Formula, Functional, Remark, Result
a single Cr adatom on Au(111), transition-state theory on RPBE with r2SCAN+rVV10's prefactor, "the same calculation in r2SCAN+rVV10 missed its lab check on barriers; only a scale, as the barrier is under 3 kT", single-path hopping rate in the most favourable direction at 25 °C 3.7e+11 s⁻¹; single-path hopping rate in the most favourable direction at 100 °C 5.3e+11 s⁻¹; single-path hopping rate in the most favourable direction at 250 °C 7.9e+11 s⁻¹; single-path hopping rate in the most favourable direction at 400 °C 9.9e+11 s⁻¹
single W adatom on the Al_0.75Ta_0.25 top layer of Al(111), transition-state theory on r2SCAN+rVV10, "not checked against measurements; the adatom is metastable, as it's lower once it enters or rearranges the surface; the added element's arrangement is assumed", single-path hopping rate in the most favourable direction at 25 °C 0.0018 s⁻¹; single-path hopping rate in the most favourable direction at 100 °C 2.1 s⁻¹; single-path hopping rate in the most favourable direction at 250 °C 6300 s⁻¹; single-path hopping rate in the most favourable direction at 400 °C 540000 s⁻¹
a single Ag adatom on Ir(111) under 1.5% of biaxial compression, transition-state theory on PBEsol with r2SCAN+rVV10's prefactor, "not checked against measurements; only a scale, as the barrier is under 3 kT", single-path hopping rate in the most favourable direction at 250 °C 1.2e+11 s⁻¹; single-path hopping rate in the most favourable direction at 400 °C 2.1e+11 s⁻¹
a single Co adatom on monolayer WS2 under 1.5% of biaxial tension, transition-state theory on rev-vdW-DF2 with r2SCAN+rVV10's prefactor, the same calculation in r2SCAN+rVV10 missed its lab check on barriers, single-path hopping rate in the most favourable direction at 25 °C 0.023 s⁻¹; single-path hopping rate in the most favourable direction at 100 °C 17 s⁻¹; single-path hopping rate in the most favourable direction at 250 °C 33000 s⁻¹; single-path hopping rate in the most favourable direction at 400 °C 2.1e+06 s⁻¹
lone Mn ad-atom on Cu(110), transition-state theory on PBEsol with r2SCAN+rVV10's prefactor, "the same calculation in r2SCAN+rVV10 missed its lab check on barriers; only a scale, as the barrier is under 3 kT", single-path hopping rate in the most favourable direction at 400 °C 1.1e+11 s⁻¹
lone Pd ad-atom on W(100), transition-state theory on PBEsol with r2SCAN+rVV10's prefactor, the same calculation in r2SCAN+rVV10 missed its lab check on barriers, single-path hopping rate in the most favourable direction at 25 °C 0.085 s⁻¹; single-path hopping rate in the most favourable direction at 100 °C 41 s⁻¹; single-path hopping rate in the most favourable direction at 250 °C 47000 s⁻¹; single-path hopping rate in the most favourable direction at 400 °C 2.3e+06 s⁻¹
lone Sb ad-atom on Ru(10-10), transition-state theory on RPBE with PBEsol's prefactor, "the same calculation in r2SCAN+rVV10 missed its lab check on barriers; the program warned about an electronic state; the slab's magnetism may be an artefact; the prefactor is assumed, and may be tenfold off", single-path hopping rate in the most favourable direction at 25 °C 1.3e+06 s⁻¹; single-path hopping rate in the most favourable direction at 100 °C 2.3e+07 s⁻¹; single-path hopping rate in the most favourable direction at 250 °C 6e+08 s⁻¹; single-path hopping rate in the most favourable direction at 400 °C 3.7e+09 s⁻¹
a single Pt adatom on graphene under 3% of biaxial tension, transition-state theory on rev-vdW-DF2 with r2SCAN+rVV10's prefactor, the same calculation in r2SCAN+rVV10 missed its lab check on barriers, single-path hopping rate in the most favourable direction at 25 °C 4e+09 s⁻¹; single-path hopping rate in the most favourable direction at 100 °C 1.4e+10 s⁻¹; single-path hopping rate in the most favourable direction at 250 °C 5.8e+10 s⁻¹
"a single In adatom on bare θ-TaN(0001), ending in Ta", transition-state theory on rev-vdW-DF2, the same calculation in r2SCAN+rVV10 missed its lab check on barriers, single-path hopping rate in the most favourable direction at 25 °C 6.1e+10 s⁻¹
isolated Ni adatom on Ti(0001) under 3% biaxial compressive strain, transition-state theory on r2SCAN+rVV10 with PBEsol's prefactor, "not checked against measurements; probably depends on the cell's size; the clean slab's structure differs between functionals; only a scale, as the barrier is under 3 kT", single-path hopping rate in the most favourable direction at 250 °C 2.2e+11 s⁻¹; single-path hopping rate in the most favourable direction at 400 °C 3.8e+11 s⁻¹
a single Ni adatom on monolayer 1T-SnS2, transition-state theory on HSE06//r2SCAN+rVV10 with r2SCAN+rVV10's prefactor, the same calculation in r2SCAN+rVV10 missed its lab check on barriers; the program warned about an electronic state; may depend on the cell and k-mesh; assumes that the spin changes freely along the path, single-path hopping rate in the most favourable direction at 25 °C 2.2e-07 s⁻¹; single-path hopping rate in the most favourable direction at 100 °C 0.0020 s⁻¹; single-path hopping rate in the most favourable direction at 250 °C 65 s⁻¹; single-path hopping rate in the most favourable direction at 400 °C 21000 s⁻¹
lone Au ad-atom on Mo(211), transition-state theory on PBEsol with r2SCAN+rVV10's prefactor, the same calculation in r2SCAN+rVV10 missed its lab check on barriers, single-path hopping rate in the most favourable direction at 25 °C 5.8e+07 s⁻¹; single-path hopping rate in the most favourable direction at 100 °C 4e+08 s⁻¹; single-path hopping rate in the most favourable direction at 250 °C 3.6e+09 s⁻¹; single-path hopping rate in the most favourable direction at 400 °C 1.2e+10 s⁻¹
Al monomer on the bare WC(0001) surface with W termination, transition-state theory on r2SCAN+rVV10, "this method missed its lab check on barriers; only a scale, as the barrier is under 3 kT", single-path hopping rate in the most favourable direction at 100 °C 2.5e+11 s⁻¹; single-path hopping rate in the most favourable direction at 250 °C 5.2e+11 s⁻¹; single-path hopping rate in the most favourable direction at 400 °C 7.8e+11 s⁻¹
isolated Au adatom on Ag(111) under 1.5% biaxial tensile strain, transition-state theory on PBEsol with r2SCAN+rVV10's prefactor, "not checked against measurements; only a scale, as the barrier is under 3 kT", single-path hopping rate in the most favourable direction at 100 °C 6.4e+10 s⁻¹; single-path hopping rate in the most favourable direction at 250 °C 1.5e+11 s⁻¹; single-path hopping rate in the most favourable direction at 400 °C 2.4e+11 s⁻¹
single adatom of Cr on a one-layer-thick WSe2 sheet, transition-state theory on r2SCAN+rVV10, this method missed its lab check on barriers, single-path hopping rate in the most favourable direction at 25 °C 1.1e+10 s⁻¹; single-path hopping rate in the most favourable direction at 100 °C 3.5e+10 s⁻¹; single-path hopping rate in the most favourable direction at 250 °C 1.3e+11 s⁻¹
"W/Rh(111) (single W adatom, 0.25 ML N)", transition-state theory on PBEsol, "not checked against measurements; the search for paths was incomplete; a lower route may have been missed; the added element's arrangement is assumed; the prefactor is assumed, and may be tenfold off", single-path hopping rate in the most favourable direction at 25 °C 1.2e-09 s⁻¹; single-path hopping rate in the most favourable direction at 100 °C 3.4e-05 s⁻¹; single-path hopping rate in the most favourable direction at 250 °C 4.6 s⁻¹; single-path hopping rate in the most favourable direction at 400 °C 3400 s⁻¹